Calculated properties

compound	symmetry	system	method	result
As1 Ba2 Bi1 Cd1	No. 36	(100) face, film 9.4 angstroms in thickness	PET-MAD-S 1.6+D3(BJ) (machine-learned potential)	γ$_{surf}$ 0.8 J m-2
Hf5In3	-	(110) film, about 11 Å thick ({100} on the underlying cubic axes), with Sn for the outermost In	DFT-HSE06	calculated VBM–CBM gap 0.0 eV
Al4 Co5 In1	No. 123	-	HISS	average DOS within approximately ±0.2 eV of the Fermi level 0.231 states/eV per atom
As1 Pd3 Se1	No. 12	(100) face, film 15.3 angstroms in thickness	HSEsol	calculated VBM–CBM gap 0.0 eV
Hf1 Si2 Ta2 Ti1	No. 26	-	DFT (LDA)	average DOS within approximately ±0.4 eV of the Fermi level 0.581 states/eV per atom
Ta1 W3	-	(010)-oriented slab, approx. thickness: 9 Å, orientation: {110} (parent cubic basis), substitution: Ti for outermost Ta	DFT-r2SCAN	average DOS within approximately ±0.2 eV of the Fermi level 0.752 states/eV per atom
Al1 H6 K2 Li1	No. 225	-	DFT-PBEsol	atomic volume 11 Å³/atom
Bi1 Si1 Te3	-	point defect Sn$_{Bi}$ in a sheet, 1 out of 6	r2SCAN+rVV10	calculated largest spacing between adjacent energy levels near the Fermi level 1.013 eV; calculated E$_{gap}$ (HOMO-LUMO) 0.000 eV